At the r2SCAN+U shifted to the HSE06 gap level, CuCr2O4 (copper chromite) in No. 141 shows a refractive index at long wavelengths of 2.47, an electronic permittivity of 6.10, a refractive index at 589 nm of 2.97, a birefringence at long wavelengths of 0.133, a birefringence at 589 nm of 0.494 and an onset of direct absorption at 1 per μm of 2.29 eV.
According to r2SCAN shifted to the HSE06 gap + spin-orbit coupling, Br6LaSrTl in No. 163 has an onset of direct absorption at 1 per μm of 4.85 eV, a computed onset above band gap of 0.41 eV, an onset of direct absorption at 10 per μm of 5.18 eV, a direct absorption at 589 nm of 0.00 per μm and an efficiency of an ideal solar cell 0.5 μm thick by direct absorption of 0.0 %.
At the r²SCAN level, SrCoIrB2 in I-4m2 shows a nearest neighbours (Co–B) of 2.04 Å, a nearest neighbours (Ir–B) of 2.04 Å and a nearest neighbours (Sr–B) of 3.25 Å.
According to r2SCAN+rVV10, Mg(H2PO2)2·6H2O in P42/nmc has a gap slope with pressure of 34.3 meV/GPa, a computed gap slope with log volume of -1.02 eV, a computed least direct gap slope with log volume of -2.16 eV and a hydrostatic bulk modulus of 29.6 GPa.
At the r²SCAN level, B2Ba2O6Zn in No. 166 (remark: elastically unstable) shows an elastic constant (C11) of 207 GPa, an elastic constant (C12) of 148 GPa, an elastic constant (C13) of 51.8 GPa, an elastic constant (C33) of 112 GPa, an elastic constant (C44) of -0.9 GPa and an elastic constant (C14) of 36.1 GPa.
At the r²SCAN level, Ag2CoLa4 in No. 12 shows a nearest neighbours (La–Co) of 2.52 Å and a nearest neighbours (La–Ag) of 3.16 Å.
According to r2SCAN+U, Cr2GaO7Sr2Y in No. 46 has a hole mass (along a) of 0.56 m_e, a hole mass (along b) of 11 m_e and a hole mass (along c) of 11 m_e.
According to HSE, AuF6Pt in No. 2 has a computed least direct gap of 2.75 eV and a computed band gap with spin-orbit coupling of 2.39 eV.